| Compound | Space group | Theory | Enthalpy of formation [eV per atom] |
|---|---|---|---|
| MgCoGe2O6 | P21/c | r2SCAN+U | -2.0 |
| TbYNBr3 | C2/m | r2SCAN+rVV10 | -2.1 |
| Cs2Er2PaS6 | C2/m | r2SCAN+rVV10 | -2.1 |
| ZrNbGe | P4/nmm | r2SCAN | -0.8 |